Formula	System	Method	Remark	Highest Γ-point phonon frequency [1/cm]
half-Heusler ScRhTe	+0.75% biaxial strain in the (001) plane	r2SCAN meta-GGA	without LO-TO splitting	226